DFT results

## GaP, zinc–zinc complex (Zn$_{Ga}$–Zn$_{Ga}$), charge -1, spin 1/2, about C2v symmetry, nucleus: Ga with 4 P at 2.32 to 2.37 Å, 2.32 Å from the atom with the most spin, mean of 2 alike
DD-PBE0 on HSE06 geometries results
remark: probably depends on the cell's size
net unpaired spin inside the atomic Voronoi polyhedron: 0.000 electrons

## C (No. 227), substitutional rhenium atom, charge 0, spin 1/2, about D2d symmetry, nucleus: C with 4 C at 1.53 to 1.55 Å, 4.39 Å from the atom with the most spin, mean of 4 alike
r2SCAN on HSE06 geometries results
net unpaired spin inside the atomic Voronoi polyhedron: 0.001 electrons

## HfSiO4 (I41/amd), Cu on Hf's site, charge -2, spin 1/2, about C2v symmetry, nucleus: Si with 4 O at 1.61 to 1.64 Å, 3.58 Å from the atom with the most spin, mean of 2 alike
PBEsol on HSE06 geometries results
net unpaired spin inside the atomic Voronoi polyhedron: 0.003 electrons

## hexagonal La$_{2}$O$_{3}$, nitrogen–vacancy complex (N$_{O}$–Vac$_{O}$), charge 0, spin 1/2, on the O site with 6 La at a mean 2.73 Å and the O site with 4 La at a mean 2.39 Å, about Cs symmetry, nucleus: La with 1 N at 2.33 Å and 5 O at 2.33 to 2.84 Å, 4.09 Å from the atom with the most spin, mean of 2 alike
PBEsol on HSE06 geometries results
net unpaired spin inside the atomic Voronoi polyhedron: 0.116 electrons

## wurtzite AlN (P63mc), Ca on Al's site next to Sc on Al's site, charge 0, spin 1/2, about C1 symmetry, nucleus: Sc with 5 N at 2.01 to 2.88 Å, part of the defect, 4.0 Å from the atom with the most spin
HSE06 hybrid DFT results
net unpaired spin inside the atomic Voronoi polyhedron: 0.001 electrons
atomic d spin population ρ$_{d}$ (PAW sphere): 0.001 electrons

## m-HfO$_{2}$, vanadium on the hafnium site, charge -2, spin 3/2, about C1 symmetry, nucleus: V with 6 O at 2.04 to 2.29 Å, part of the defect and with the most spin
DD-PBE0 on HSE06 geometries results
net unpaired spin inside the atomic Voronoi polyhedron: 2.686 electrons

## cubic Y$_{2}$O$_{3}$ (No. 206), aluminum on the yttrium site, charge +2, spin 1, on the Y site with 6 O at a mean 2.28 Å, about C2 symmetry, nucleus: O with 4 Y at 2.22 to 2.38 Å, 2.74 Å from the atom with the most spin, mean of 2 alike
r2SCAN on HSE06 geometries results
net unpaired spin inside the atomic Voronoi polyhedron: 0.104 electrons

## HfZrO4 (Pc), Al on Zr's site next to W on Hf's site, polar orthorhombic phase, Hf and Zr in alternate (001) planes, charge +2, spin 1/2, about C1 symmetry, nucleus: Hf with 7 O at 2.00 to 2.31 Å, 2.28 Å from the atom with the most spin
DD-PBE0 on HSE06 geometries results
net unpaired spin inside the atomic Voronoi polyhedron: -0.006 electrons

## MgO, osmium on the magnesium site, charge +3, spin 3/2, about Oh symmetry, nucleus: Os with 6 O at 1.96 to 1.97 Å, part of the defect and with the most spin
DD-PBE0 on HSE06 geometries results
net unpaired spin inside the atomic Voronoi polyhedron: 2.128 electrons

## 4H-SiC, gold on the silicon site, 4H polytype, charge -1, spin 1, on the hexagonal site of Si, about Cs symmetry, nucleus: Si with 4 C at 1.81 to 1.90 Å, 3.06 Å from the atom with the most spin, mean of 3 alike
PBEsol on HSE06 geometries results
remark: the ground state is unsure
net unpaired spin inside the atomic Voronoi polyhedron: 0.010 electrons

## alpha-Al$_{2}$O$_{3}$, cobalt on the aluminum site, charge +1, spin 1/2, about C3 symmetry, nucleus: Co with 6 O at 1.86 to 1.90 Å, part of the defect and with the most spin
DD-PBE0 on HSE06 geometries results
net unpaired spin inside the atomic Voronoi polyhedron: 1.175 electrons

## monoclinic ZrO$_{2}$, cadmium on the zirconium site, charge -1, spin 1/2, about C1 symmetry, nucleus: Cd with 7 O at 2.16 to 2.48 Å, part of the defect, 2.48 Å from the atom with the most spin
HSE06 hybrid DFT results
remark: this charge is never the stable one
net unpaired spin inside the atomic Voronoi polyhedron: 0.018 electrons
l = 0 projected spin population in the atom's PAW sphere: -0.006 electrons
N$_{p}$↑ − N$_{p}$↓ in the atom's PAW sphere: -0.003 electrons
atomic d spin population ρ$_{d}$ (PAW sphere): 0.023 electrons
N$_{f}$↑ − N$_{f}$↓ in the atom's PAW sphere: 0.002 electrons

## alpha-quartz SiO$_{2}$, zirconium–fluorine complex (Zr$_{Si}$–F$_{i}$), charge 0, spin 1/2, about C1 symmetry, nucleus: Si with 4 O at 1.61 to 1.63 Å, 3.53 Å from the atom with the most spin
PBEsol on HSE06 geometries results
net unpaired spin inside the atomic Voronoi polyhedron: 0.000 electrons

## Si, zinc–nickel complex (Zn$_{Si}$–Ni$_{i}$), charge 0, spin 1, about C3v symmetry, nucleus: Si with 4 Si at 2.36 Å, 5.99 Å from the atom with the most spin, mean of 6 alike
r2SCAN on HSE06 geometries results
remark: the ground state is unsure
net unpaired spin inside the atomic Voronoi polyhedron: 0.024 electrons

## beta-Si3N4 (P63/m), Rh on Si's site, charge -1, spin 1, about C1 symmetry, nucleus: Rh with 4 N at 1.91 to 2.05 Å, part of the defect and with the most spin
PBEsol on HSE06 geometries results
net unpaired spin inside the atomic Voronoi polyhedron: 1.117 electrons

## ZrSiO4 (I41/amd), La on Zr's site next to Y on Zr's site, charge 0, spin 1, about C1 symmetry, nucleus: Si with 4 O at 1.60 to 1.62 Å, 6.5 Å from the atom with the most spin
PBEsol on HSE06 geometries results
remark: the defect's images may have set the spin's place
net unpaired spin inside the atomic Voronoi polyhedron: -0.009 electrons

## InP, hydrogen interstitial defect, charge 0, spin 1/2, about C3v symmetry, nucleus: P with 4 In at 2.55 to 2.58 Å, 2.58 Å from the atom with the most spin, mean of 3 alike
r2SCAN on HSE06 geometries results
remark: this charge is never the stable one
net unpaired spin inside the atomic Voronoi polyhedron: 0.068 electrons

## GaAs, tin–vacancy complex (Sn$_{Ga}$–Vac$_{Ga}$), charge -1, spin 1/2, about C1 symmetry, nucleus: As with 4 Ga at 2.45 to 2.48 Å, 4.07 Å from the atom with the most spin, the lower in isotropic coupling's size of 2 such
PBEsol on HSE06 geometries results
remark: probably depends on the cell's size; sensitive to the k-mesh
net unpaired spin inside the atomic Voronoi polyhedron: 0.033 electrons

## rutile SnO2 (P42/mnm), Y on Sn's site, charge +1, spin 1, about C2v symmetry, nucleus: Sn with 6 O at 2.04 to 2.08 Å, 4.76 Å from the atom with the most spin, mean of 4 alike
HSE06 hybrid DFT results
net unpaired spin inside the atomic Voronoi polyhedron: 0.000 electrons
atomic d spin population ρ$_{d}$ (PAW sphere): 0.001 electrons

## rutile TiO$_{2}$, molybdenum on the titanium site, charge +1, spin 1/2, about Cs symmetry, nucleus: Ti with 6 O at 1.93 to 2.01 Å, 3.61 Å from the atom with the most spin, mean of 2 alike
PBEsol on HSE06 geometries results
remark: its structure isn't quite that of the measured centre
net unpaired spin inside the atomic Voronoi polyhedron: 0.020 electrons

## zinc-blende Si$_{0.5}$Ge$_{0.5}$ (No. 216), gallium–gallium complex (Ga$_{Si}$–Ga$_{Si}$), an ordered alloy, charge -1, spin 1/2, about C2v symmetry, nucleus: Si with 4 Ge at 2.40 Å, 6.05 Å from the atom with the most spin, mean of 2 alike
DD-PBE0 on HSE06 geometries results
remark: the cell is far too small for this state
net unpaired spin inside the atomic Voronoi polyhedron: 0.022 electrons

## Ge, carbon–vacancy pair (C$_{Ge}$–Vac$_{Ge}$), at the measured lattice, charge -3, spin 1/2, about Cs symmetry, nucleus: Ge with 4 Ge at 2.45 to 2.49 Å, 3.54 Å from the atom with the most spin, mean of 2 alike
PBEsol on HSE06 geometries results
net unpaired spin inside the atomic Voronoi polyhedron: 0.034 electrons

## GaN, iron–tin complex (Fe$_{Ga}$–Sn$_{Ga}$), charge +1, spin 5/2, about Cs symmetry, nucleus: Sn with 4 N at 2.03 to 2.04 Å, part of the defect, 3.24 Å from the atom with the most spin
PBEsol on HSE06 geometries results
net unpaired spin inside the atomic Voronoi polyhedron: 0.012 electrons